formula & system & method & remark & out-of-plane IR intensity per cell [km/mol] \\
\hline
(101) surface of α-cristobalite SiO$_{2}$ with 4.9 Q³ silanols/nm² & band of the O-H stretch of hydrogen-bonded OH bonded to Hf and Si (mixed with the O-H stretch of hydrogen-bonded OH bonded to Si; one mode per cell) at the reacting site after the step O-HfI3* + H2O → O-HfI2(OH)* + HI (earlier: HfI4 binds at O-H and loses I as HI), computational cell 1.6 nm² in area & r²SCAN+rVV10 & not checked against measurements; the product may have lower forms & 95 \\